DFT results

With HSE06-D3(BJ)//r2SCAN+rVV10, we obtain for the reaction O-SiH(NMe2)2* + NH2 → O-SiH(NMe2)(NMeCH2)* + NH3 (hydrogen abstraction by a radical; following O-H* + SiH(NMe2)3 → O-SiH(NMe2)2* + HNMe2; the grafted Si is bonded to one O of the surface) on (101)-oriented alpha-cristobalite SiO2 with a silanol number of 4.9 OH/nm2 (all single silanols) (A_cell = 1.63 nm²) (remark: not checked against measurements) a reaction energy from separated reactants to separated products of -0.70 eV, an energy of the adsorbed products relative to the separated reactants, prior to desorption of -0.87 eV and a desorption energy of the gas-phase product of 0.17 eV.